Within HISS, an interstitial H2O (molecular or as 2 OH) in low-density amorphous InGaZnO4 (ρ = 4.75 g/cm³) (at a site beside a void where it rests at charge 0 as two hydroxyls, with O bonded to Zn at 2.08 Å, In at 2.22 Å, Zn at 2.23 Å, and O bonded to Zn at 2.01 Å, In at 2.36 Å, In at 2.37 Å) (remark: a learned potential made the glass; not checked against measurements, and a related check on crystals missed; one site in one model) is found to have an energy as two hydroxyls less that as the whole molecule of -0.56 eV.